Computed values

formula  system  method  remark  shortest bond length Cu-Cu [Å]  longest bond length Cu-Cu [Å]  bond length Cu-O (to the adsorbate) [Å]
bare Cu(100) slab  surface Cu atom (bonded to 8 Cu, and to O of the adsorbate; 0.1 Å above the adsorbate-free surface's top heavy atom; one of 2 alike) beside intact adsorbed H2O2, coverage = 0.99/nm2  r²SCAN+rVV10  at best metastable, as a reacted form is lower  2.49  2.63  2.19